Simulation summary

1. Ba3Ga2Ge2 in Immm, under biaxial strain of +1.2% in the (001) plane: PBEsol atomic volume 30.8 Å³ per atom
2. Mg8Cu5AuGe2 in C2/m: SevenNet-0 (machine-learned potential) atomic volume 16.8 Å³ per atom
3. Pt2PdMn3 in P3m1: PBEsol (remark: not the ground state) atomic volume 13.8 Å³ per atom
4. Co5Ni3Fe2 in Amm2: SevenNet-0 (machine-learned potential) (remark: without LO-TO splitting) top zone-centre optical mode 305 cm^-1